Calculated properties

We ran r2SCAN+D3(BJ)+SOC on Pd4AuSn (110) in C2/m (14.2-Å-thick slab) and found that its work function is 4.69 eV.
We ran GGA-PBEsol on MnCoGa (100) in I4mm (4.4-Å-thick slab) and found that its work function is 4.01 eV.
We ran mTASK on the (100) surface of YSc4AlN6 in C2/m (4.7 Å film) and found that its work function is 1.92 eV.
We ran GGA-PBEsol on CaCuP2 (001) in Cmcm (12.8-Å-thick slab) (remark: doubtful: the cells may differ in a second way, such as a distortion that only some of them made, so their differences needn't come from the stated change) and found that its work function is 3.96 eV.
When Nb4ZnSi (101) in P4/mcc (7.8-Å-thick slab) is calculated with r2SCAN+SOC, the work function is 4.02 eV.
We ran rev-vdW-DF2 on a sheet of TiCr3Te8 in R-3m (1 layer) and found that its work function is 5.20 eV.
We ran optPBE-vdW on a (10-10)-oriented film of Au5Ag (~9 Å slab cut parallel to the {11-20} planes of the hexagonal parent structure) and found that its work function is 5.24 eV.
When NiCuZnAl (110) in P4mm (6.1-Å-thick slab) is calculated with r2SCAN+rVV10, the work function is 4.83 eV.